Computed values

formula, space group, case, functional, formation energy [eV per atom]
InHfS3Cl, "Pmma, No. 51", -, r2SCAN+rVV10, -1.36
barium nickel palladium hydride (Ba2NiPdH6), "I4/mmm, No. 139", NM calculation, r2SCAN, -0.51